Q: What does DFT (PBE) give for W4MoN5 (Cm, monoclinic) (+1% uniaxial strain along [100])?
A: The longest distance from W to its first shell of neighbours is 2.238 Å and the mean transverse strain is -0.337 %.

Q: What does DFT (PBE) give for WMoSi4 (C2/m, monoclinic) (+2.25% biaxial strain in the (001) plane)?
A: The longest distance from W to its first shell of neighbours is 2.690 Å and the strain normal to the (001) plane is -0.984 %.

Q: What does PBE+D3(BJ) give for W2MoVS8 (Pmm2, orthorhombic) (+0.75% biaxial strain in the (010) plane)?
A: The longest distance from W to its first shell of neighbours is 2.407 Å and the strain normal to the (010) plane is -0.231 %.

Q: What does PBE+D3(BJ) give for NbWMo2S8 (Cm, monoclinic) (+2.4% uniaxial strain along [010])?
A: The longest distance from W to its first shell of neighbours is 2.421 Å and the mean transverse strain is -0.486 %.